Calculated properties

We ran r2SCAN+rVV10 on bcc Fe (Im-3m, cubic) and found that its site magnetic moment (max.) is 2.80 Bohr magnetons, its μ_0M_s is 2.65 T, its absolute spin polarisation at the Fermi level is 65 % and its min(E_non-FM) − EFM is 355 meV per magnetic atom. Experimentally, it has an ordered moment of 2.22 μB (bcc, for Fe, polarised neutron diffraction) and a saturation magnetisation of 2.187 T (bcc). We ran HSE06 on triclinic Gd3CuO6 (P-1, triclinic) and found that its site magnetic moment (max.) is 6.87 Bohr magnetons, its μ_0M_s is 0.00 T and its min(E_non-FM) − EFM is -2 meV per magnetic atom. When Mn3Al2Ge (Cmmm) is calculated with r2SCAN, the site magnetic moment (max.) is 3.24 Bohr magnetons, the μ_0M_s is 0.00 T, the absolute spin polarisation at the Fermi level is 0.00 % and the min(E_non-FM) − EFM is -74 meV per magnetic atom. We ran r2SCAN on CeAu4Zn2 (I4/mmm) (remark: the magnetic order is undecided) and found that its site magnetic moment (max.) is 0.94 Bohr magnetons, its μ_0M_s is 0.00 T, its absolute spin polarisation at the Fermi level is 0.00 % and its min(E_non-FM) − EFM is -1 meV per magnetic atom. When orthorhombic ZrSb (Cmcm, orthorhombic) is calculated with r2SCAN (remark: the magnetic order is undecided), the site magnetic moment (max.) is 0.08 Bohr magnetons, the μ_0M_s is 0.03 T, the absolute spin polarisation at the Fermi level is 28 % and the min(E_non-FM) − EFM is 0.0 meV per magnetic atom. When hexagonal Nb2Co3Ge (P63/mmc, hexagonal) is calculated with r2SCAN, the site magnetic moment (max.) is 1.88 Bohr magnetons, the μ_0M_s is 0.91 T, the absolute spin polarisation at the Fermi level is 17 % and the min(E_non-FM) − EFM is 44 meV per magnetic atom. When orthorhombic La5In2Te2 (Cmce, orthorhombic) is calculated with r2SCAN+rVV10 (remark: the magnetic order is undecided), the site magnetic moment (max.) is 0.35 Bohr magnetons, the μ_0M_s is 0.11 T, the absolute spin polarisation at the Fermi level is 36 % and the min(E_non-FM) − EFM is 1 meV per magnetic atom. When cubic In2V2O7 (Fd-3m, cubic) is calculated with r2SCAN+U, the site magnetic moment (max.) is 0.82 Bohr magnetons, the μ_0M_s is 0.20 T and the min(E_non-FM) − EFM is 3 meV per magnetic atom. When Li6Fe2O7 (P-1) is calculated with r2SCAN+U, the site magnetic moment (max.) is 3.17 Bohr magnetons, the μ_0M_s is 0.00 T and the min(E_non-FM) − EFM is -139 meV per magnetic atom. We ran r2SCAN on cubic ReNi7 (Fm-3m, cubic) and found that its site magnetic moment (max.) is 0.95 Bohr magnetons, its μ_0M_s is 0.50 T, its absolute spin polarisation at the Fermi level is 14 % and its min(E_non-FM) − EFM is 41 meV per magnetic atom. When trigonal Zn2Mn2Nb2O9 (P-3c1, trigonal) is calculated with r2SCAN, the site magnetic moment (max.) is 4.10 Bohr magnetons, the μ_0M_s is 0.00 T and the min(E_non-FM) − EFM is -56 meV per magnetic atom. When rhombohedral Y2Mn5Co12 (R-3m, rhombohedral) is calculated with r2SCAN, the site magnetic moment (max.) is 3.53 Bohr magnetons, the μ_0M_s is 1.64 T, the absolute spin polarisation at the Fermi level is 30 % and the min(E_non-FM) − EFM is 33 meV per magnetic atom.